Calculated properties

| formula | symmetry | functional | conduction-band effective mass [m0] |
|---|---|---|---|
| cubic perovskite caesium magnesium chloride | Pm-3m | BLYP | 0.36 |
| BaSrAuBi | F-43m | WC | 0.12 |
| Cd₂Zn₃Se₄Te | R3m | DFT-r2SCAN | 0.09 |
| BaNb₂O₆ (barium metaniobate) | C2/m | SOGGA | 1.01 |
| AlPS4 | I-4 | DFT (LDA) | 0.63 |
| KNa3Pt2H4 | P-4m2 | DFT-PBEsol | 0.36 |
| Ga₄Al₂As₃P₃ | P3m1 | DFT-HSE06 | 0.20 |
| AuIrO₂ | P6₃/mmc | DFT-r2SCAN | 0.61 |
| Mg₂Zn₃S₂Te₃ | R3m | DFT-r2SCAN | 0.23 |
| CaS2 | Immm | DFT-r2SCAN | 0.34 |
| Hf₂SnPtS₈ | C2/m | DFT-HSE06 | 0.42 |
| MgInAlSe₃S | P1 | optB88-vdW | 0.22 |